Simulation summary

compound  system  theory  remark  result
O adsorbed on clean Ir(100), coverage 10.2 nm⁻²  reaction H2O(g) → O(surface) + H2(g), A = 1.18 nm² per surface cell  rev-vdW-DF2//r2SCAN+rVV10  r2SCAN+rVV10 missed its lab check; a rebuilt layer, which a real surface needn't reach  mean reaction energy between zero coverage and this coverage 0.60 eV
Br-for-H exchanged 4H-SiC(0001) (6.1 per nm²) starting from one H on every top Si  reaction H(surface) + HBr(g) → Br(surface) + H2(g), A = 0.98 nm² per surface cell  r2SCAN+rVV10  this method missed its lab check on metals; on the hexagonally stacked one of this polytype's two terraces  mean reaction energy between zero coverage and this coverage -0.74 eV; mean ΔE<sub>rxn</sub> from 3.1 nm⁻² up to this coverage -0.53 eV
5.9 HBr nm⁻² on initially bare Si(111) with the (2×2) adatom–rest-atom reconstruction  reaction HBr(g) → HBr(surface, split or whole), A = 1.53 nm² per surface cell  r2SCAN+rVV10  this method missed its lab check on metals; a rebuilt layer, which a real surface needn't reach  mean reaction energy between zero coverage and this coverage -2.32 eV; mean ΔE<sub>rxn</sub> from 3.9 nm⁻² up to this coverage -1.33 eV
O adsorbed on clean Nb(110), coverage 6.5 nm⁻²  reaction H2O(g) → O(surface) + H2(g), A = 0.92 nm² per surface cell  r2SCAN+rVV10  this method missed its lab check  mean reaction energy between zero coverage and this coverage -2.70 eV
m-WO<sub>3</sub>(001), clean before modification, with 2.8 O nm⁻² converted to 2 Cl each  reaction O(surface) + Cl2(g) → 2 Cl(surface) + 1/2 O2(g), A = 1.08 nm² per surface cell  r2SCAN+rVV10  not checked against measurements  mean reaction energy between zero coverage and this coverage -0.08 eV
F adsorbed on clean Pd(111), coverage 11.4 nm⁻²  reaction HF(g) → F(surface) + 1/2 H2(g), A = 0.79 nm² per surface cell  rev-vdW-DF2//r2SCAN+rVV10  r2SCAN+rVV10 missed its lab check; a rebuilt layer, which a real surface needn't reach; its electronic state is in doubt; r2SCAN+rVV10's magnetism here may be an artefact  mean reaction energy between zero coverage and this coverage 0.74 eV
diamond(100)-(2×1), with one H on each dimer atom, after adsorbing 3.0 HCl per nm²  reaction HCl(g) → HCl(surface, split or whole), 1.01 nm² cell  HSE06//r2SCAN+rVV10  r2SCAN+rVV10 missed its lab check on metals; a rebuilt layer, which a real surface needn't reach  mean reaction energy between zero coverage and this coverage 0.36 eV; mean ΔE<sub>rxn</sub> from 2.0 nm⁻² up to this coverage -0.10 eV
F-exchanged Ge(100)-(2×1):Cl (one Cl per dimer atom) with 1.6 Cl per nm² converted to F  reaction Cl(surface) + 1/2 F2(g) → F(surface) + 1/2 Cl2(g), A = 1.28 nm² per surface cell  HSE06//r2SCAN+rVV10  r2SCAN+rVV10 missed its lab check on metals  mean reaction energy between zero coverage and this coverage -1.60 eV
bare GaN(10-10) following chlorine adsorption, 4.1 × 10¹⁴ cm⁻² Cl added  reaction HCl(g) → Cl(surface) + 1/2 H2(g), A = 0.99 nm² per surface cell  RPBE//r2SCAN+rVV10  not checked against measurements  mean reaction energy between zero coverage and this coverage -0.19 eV
initially bare Ag(111), after adsorbing 3.5 F per nm²  reaction F(g) → F(surface), 0.86 nm² cell  r2SCAN+rVV10  this method missed its lab check  mean reaction energy between zero coverage and this coverage -3.76 eV